We ran r²SCAN+rVV10 on a surface Ir atom (bonded to 9 Ir, and to P of the adsorbate; 0.2 Å above the adsorbate-free surface's top heavy atom) beside intact adsorbed PCl3 on Ir(111) (clean surface) (coverage 0.98 per nm²) (remark: at best metastable, as a reacted form is lower) and found that its shortest bond length Ir-Ir is 2.74 Å, its longest bond length Ir-Ir is 2.82 Å and its bond length Ir-P (to the adsorbate) is 2.16 Å.